First-principles data

We ran mBJ on AgNbO$_3$ (silver niobate) [#221] and found that its electron effective mass is 0.50 mₑ.